Computed values

We ran r2SCAN meta-GGA on orthorhombic TaRuP (space group Pnma) and found that its cell length a is 6.298 Å, its b lattice parameter is 3.712 Å and its c is 7.163 Å.
When Cd substituting for Ga in Sc3Rh4Ga (space group R-3m) (1 in 4) is calculated with r2SCAN meta-GGA, the cell length a is 4.476 Å, the c is 21.90 Å, the mean distance between the dopant and its 8 nearest neighbours is 2.804 Å and the volume change per atom is 1.116 %.
We ran r2SCAN meta-GGA on trigonal barium zinc oxysulfide (space group P3m1) and found that its cell length a is 4.021 Å and its c is 6.125 Å.
When Sb substituting for Ge (next to 2 Ge and 2 Si) in SiGe (space group R3) (1 in 16) is calculated with r2SCAN meta-GGA, the cell length a is 9.645 Å, the c is 5.915 Å, the mean distance between the dopant and its 4 nearest neighbours is 2.630 Å and the volume change per atom is 1.496 %.